Compound & Symmetry & Case & Theory & Longitudinal sound speed in the polycrystalline material [km s⁻¹] & Transverse sound velocity v$_{t}$ of the polycrystalline aggregate [km s⁻¹] & Debye temperature from elastic constants [K] \\
\hline
Cd3ZnS4 & P-43m & on the lattice of Cd3ZnSe4 & Stillinger-Weber (force field) & 4.806 & 2.945 & 325.1 \\
cubic SrCaRu$_{2}$O$_{6}$ (strontium calcium ruthenium oxide) & Fm-3m & - & PET-OMat-S (machine-learned potential) & 6.274 & 3.077 & 446.2 \\